DFT results

Crystal, Space group, Theory, Remark, Result
monoclinic actinium iridium hydride AcIrH4, No. 15, r²SCAN shifted to the HSE06 gap, -, "theoretical absorption threshold measured from the band-gap energy 0.04 eV; E_onset (direct absorption, α = 10/μm) 2.59 eV; direct optical absorption coefficient α at λ = 589 nm 0.00 per μm; η_max of an ideal 0.5 μm thick solar cell (direct transitions only) 16.3 %"
monoclinic cesium rubidium lead bromide CsRb2Pb2Br7, No. 12, r²SCAN+rVV10 shifted to the HSE06 gap, -, "theoretical absorption threshold measured from the band-gap energy 0.01 eV; E_onset (direct absorption, α = 10/μm) 3.22 eV; direct optical absorption coefficient α at λ = 589 nm 0.00 per μm; η_max of an ideal 0.5 μm thick solar cell (direct transitions only) 10.3 %"
tetragonal zinc aluminum telluride, No. 82, r²SCAN+rVV10 shifted to the HSE06 gap, -, "theoretical absorption threshold measured from the band-gap energy 0.18 eV; E_onset (direct absorption, α = 10/μm) 3.36 eV; direct optical absorption coefficient α at λ = 589 nm 0.00 per μm; η_max of an ideal 0.5 μm thick solar cell (direct transitions only) 9.0 %"
tetragonal DyErCu2O2Se2, No. 99, r²SCAN shifted to the HSE06 gap, 4f levels left out, "theoretical absorption threshold measured from the band-gap energy 0.05 eV; E_onset (direct absorption, α = 10/μm) 3.53 eV; direct optical absorption coefficient α at λ = 589 nm 0.00 per μm; η_max of an ideal 0.5 μm thick solar cell (direct transitions only) 13.3 %"
tetragonal cesium mercury chloride Cs3Hg2Cl7, No. 139, r²SCAN+rVV10 shifted to the HSE06 gap, -, "theoretical absorption threshold measured from the band-gap energy 1.35 eV; E_onset (direct absorption, α = 10/μm) 4.43 eV; direct optical absorption coefficient α at λ = 589 nm 0.00 per μm; η_max of an ideal 0.5 μm thick solar cell (direct transitions only) 2.7 %"
KSn2VCl8, P-1, r²SCAN+U+rVV10 shifted to the HSE06 gap, -, "theoretical absorption threshold measured from the band-gap energy 0.53 eV; E_onset (direct absorption, α = 10/μm) 4.21 eV; direct optical absorption coefficient α at λ = 589 nm 0.00 per μm; η_max of an ideal 0.5 μm thick solar cell (direct transitions only) 5.2 %"
triclinic iron titanium oxide Fe3TiO6, No. 1, r²SCAN+U shifted to the HSE06 gap, -, "theoretical absorption threshold measured from the band-gap energy 0.11 eV; E_onset (direct absorption, α = 10/μm) 1.58 eV; direct optical absorption coefficient α at λ = 589 nm 2.2 per μm; η_max of an ideal 0.5 μm thick solar cell (direct transitions only) 26.8 %"
trigonal Sn2GeSe3, No. 156, r²SCAN shifted to the HSE06 gap with spin–orbit coupling, -, "theoretical absorption threshold measured from the band-gap energy 0.01 eV; E_onset (direct absorption, α = 10/μm) 0.80 eV; direct optical absorption coefficient α at λ = 589 nm 71 per μm; η_max of an ideal 0.5 μm thick solar cell (direct transitions only) 2.2 %"
rhombohedral Y2CS, No. 166, r²SCAN shifted to the HSE06 gap, -, "theoretical absorption threshold measured from the band-gap energy 0.31 eV; E_onset (direct absorption, α = 10/μm) 1.05 eV; direct optical absorption coefficient α at λ = 589 nm 24 per μm; η_max of an ideal 0.5 μm thick solar cell (direct transitions only) 9.6 %"
Sr2LuOsO6, P21/c, r²SCAN shifted to the HSE06 gap, -, "theoretical absorption threshold measured from the band-gap energy 0.66 eV; E_onset (direct absorption, α = 10/μm) 2.97 eV; direct optical absorption coefficient α at λ = 589 nm 0.00 per μm; η_max of an ideal 0.5 μm thick solar cell (direct transitions only) 6.4 %"
Ba2TeSe5, Cm, r²SCAN+rVV10 shifted to the HSE06 gap, -, "theoretical absorption threshold measured from the band-gap energy 0.07 eV; E_onset (direct absorption, α = 10/μm) 1.35 eV; η_max of an ideal 0.5 μm thick solar cell (direct transitions only) 29.2 %"
triclinic V2P4S13, No. 2, r²SCAN+rVV10 shifted to the HSE06 gap, -, "theoretical absorption threshold measured from the band-gap energy 0.02 eV; E_onset (direct absorption, α = 10/μm) 3.51 eV; direct optical absorption coefficient α at λ = 589 nm 0.00 per μm; η_max of an ideal 0.5 μm thick solar cell (direct transitions only) 10.8 %"
monoclinic AgHfGe2O7, No. 5, r²SCAN shifted to the HSE06 gap, -, "theoretical absorption threshold measured from the band-gap energy 0.14 eV; E_onset (direct absorption, α = 10/μm) 2.21 eV; direct optical absorption coefficient α at λ = 589 nm 0.00 per μm; η_max of an ideal 0.5 μm thick solar cell (direct transitions only) 16.8 %"
tetragonal sodium magnesium antimonide NaMgSb, No. 129, r²SCAN+rVV10 shifted to the HSE06 gap, -, "theoretical absorption threshold measured from the band-gap energy 0.47 eV; E_onset (direct absorption, α = 10/μm) 2.80 eV; direct optical absorption coefficient α at λ = 589 nm 1.3 per μm; η_max of an ideal 0.5 μm thick solar cell (direct transitions only) 17.5 %"
tetragonal Tl3Re2NBr10, No. 139, r²SCAN+rVV10 shifted to the HSE06 gap, -, "theoretical absorption threshold measured from the band-gap energy 0.22 eV; E_onset (direct absorption, α = 10/μm) 2.51 eV; direct optical absorption coefficient α at λ = 589 nm 5.3 per μm; η_max of an ideal 0.5 μm thick solar cell (direct transitions only) 19.0 %"
Mg2C3, Pnnm, r²SCAN shifted to the HSE06 gap, -, "theoretical absorption threshold measured from the band-gap energy 1.14 eV; E_onset (direct absorption, α = 10/μm) 3.86 eV; direct optical absorption coefficient α at λ = 589 nm 0.00 per μm; η_max of an ideal 0.5 μm thick solar cell (direct transitions only) 0.6 %"
rhombohedral rubidium thallium platinum oxide Rb3Tl3PtO8, No. 166, r²SCAN shifted to the HSE06 gap, -, "theoretical absorption threshold measured from the band-gap energy 0.66 eV; E_onset (direct absorption, α = 10/μm) 3.24 eV; direct optical absorption coefficient α at λ = 589 nm 0.00 per μm; η_max of an ideal 0.5 μm thick solar cell (direct transitions only) 6.9 %"
triclinic C8H7NO4S, No. 2, r²SCAN+rVV10 shifted to the HSE06 gap, -, "theoretical absorption threshold measured from the band-gap energy 0.05 eV; E_onset (direct absorption, α = 10/μm) 2.81 eV; direct optical absorption coefficient α at λ = 589 nm 0.00 per μm; η_max of an ideal 0.5 μm thick solar cell (direct transitions only) 7.5 %"
orthorhombic thallium lead iodide Tl4PbI6, No. 55, r²SCAN shifted to the HSE06 gap with spin–orbit coupling, -, "theoretical absorption threshold measured from the band-gap energy 0.21 eV; E_onset (direct absorption, α = 10/μm) 2.74 eV; direct optical absorption coefficient α at λ = 589 nm 0.00 per μm; η_max of an ideal 0.5 μm thick solar cell (direct transitions only) 13.4 %"
perovskite NdRhO3, -, r²SCAN shifted to the HSE06 gap, 4f levels left out, "theoretical absorption threshold measured from the band-gap energy 0.27 eV; E_onset (direct absorption, α = 10/μm) 2.82 eV; direct optical absorption coefficient α at λ = 589 nm 0.00 per μm; η_max of an ideal 0.5 μm thick solar cell (direct transitions only) 11.2 %"
trigonal cesium lanthanum neptunium selenide Cs2LaNpSe4, No. 164, r²SCAN+rVV10 shifted to the HSE06 gap, -, "theoretical absorption threshold measured from the band-gap energy 0.45 eV; E_onset (direct absorption, α = 10/μm) 2.29 eV; direct optical absorption coefficient α at λ = 589 nm 5.7 per μm; η_max of an ideal 0.5 μm thick solar cell (direct transitions only) 18.9 %"
RbAuPSe2S, C2/m, r²SCAN+rVV10 shifted to the HSE06 gap, -, "theoretical absorption threshold measured from the band-gap energy 0.25 eV; E_onset (direct absorption, α = 10/μm) 3.25 eV; direct optical absorption coefficient α at λ = 589 nm 0.56 per μm; η_max of an ideal 0.5 μm thick solar cell (direct transitions only) 16.2 %"
monoclinic silver chromium niobium sulfide Ag2Cr3NbS8, No. 5, r²SCAN shifted to the HSE06 gap, -, "theoretical absorption threshold measured from the band-gap energy 0.17 eV; E_onset (direct absorption, α = 10/μm) 1.16 eV; direct optical absorption coefficient α at λ = 589 nm 17 per μm; η_max of an ideal 0.5 μm thick solar cell (direct transitions only) 13.9 %"
MnOSe, Pnma, r²SCAN+rVV10 shifted to the HSE06 gap, -, "theoretical absorption threshold measured from the band-gap energy 1.09 eV; E_onset (direct absorption, α = 10/μm) 1.83 eV; direct optical absorption coefficient α at λ = 589 nm 34 per μm; η_max of an ideal 0.5 μm thick solar cell (direct transitions only) 5.2 %"
orthorhombic Rb2PdI2Br2, No. 25, r²SCAN+rVV10 shifted to the HSE06 gap, -, "theoretical absorption threshold measured from the band-gap energy 0.90 eV; E_onset (direct absorption, α = 10/μm) 3.05 eV; direct optical absorption coefficient α at λ = 589 nm 0.00 per μm; η_max of an ideal 0.5 μm thick solar cell (direct transitions only) 5.2 %"
tetragonal intermetallic CsKEu2Bi2, No. 99, r²SCAN+rVV10 shifted to the HSE06 gap, -, "theoretical absorption threshold measured from the band-gap energy 0.19 eV; E_onset (direct absorption, α = 10/μm) 1.73 eV; direct optical absorption coefficient α at λ = 589 nm 6.9 per μm; η_max of an ideal 0.5 μm thick solar cell (direct transitions only) 26.8 %"
orthorhombic yttrium zinc telluride Y2ZnTe4, No. 62, r²SCAN+rVV10 shifted to the HSE06 gap, -, "theoretical absorption threshold measured from the band-gap energy 0.61 eV; E_onset (direct absorption, α = 10/μm) 2.64 eV; direct optical absorption coefficient α at λ = 589 nm 0.39 per μm; η_max of an ideal 0.5 μm thick solar cell (direct transitions only) 14.3 %"
orthorhombic bismuth indium iridium oxide BiIn2IrO8, No. 65, r²SCAN shifted to the HSE06 gap, -, "theoretical absorption threshold measured from the band-gap energy 0.39 eV; E_onset (direct absorption, α = 10/μm) 2.34 eV; direct optical absorption coefficient α at λ = 589 nm 0.097 per μm; η_max of an ideal 0.5 μm thick solar cell (direct transitions only) 14.1 %"
tetragonal copper niobium vanadium sulfide Cu15Nb2V3S20, No. 111, r²SCAN shifted to the HSE06 gap, -, "theoretical absorption threshold measured from the band-gap energy 0.51 eV; E_onset (direct absorption, α = 10/μm) 2.75 eV; direct optical absorption coefficient α at λ = 589 nm 0.00 per μm; η_max of an ideal 0.5 μm thick solar cell (direct transitions only) 9.0 %"
orthorhombic rubidium lithium plutonium selenide RbLiPu2Se4, No. 63, r²SCAN+rVV10 shifted to the HSE06 gap, -, "theoretical absorption threshold measured from the band-gap energy 0.00 eV; E_onset (direct absorption, α = 10/μm) 1.85 eV; direct optical absorption coefficient α at λ = 589 nm 5.0 per μm; η_max of an ideal 0.5 μm thick solar cell (direct transitions only) 27.9 %"
triclinic C20H20N6NiO10, No. 2, r²SCAN+rVV10 shifted to the HSE06 gap, -, "theoretical absorption threshold measured from the band-gap energy 0.31 eV; E_onset (direct absorption, α = 10/μm) 4.25 eV; direct optical absorption coefficient α at λ = 589 nm 0.00 per μm; η_max of an ideal 0.5 μm thick solar cell (direct transitions only) 8.2 %"
trigonal Bi2Te2BrCl, No. 156, r²SCAN shifted to the HSE06 gap with spin–orbit coupling, -, "theoretical absorption threshold measured from the band-gap energy 0.08 eV; E_onset (direct absorption, α = 10/μm) 1.58 eV; direct optical absorption coefficient α at λ = 589 nm 19 per μm; η_max of an ideal 0.5 μm thick solar cell (direct transitions only) 24.1 %"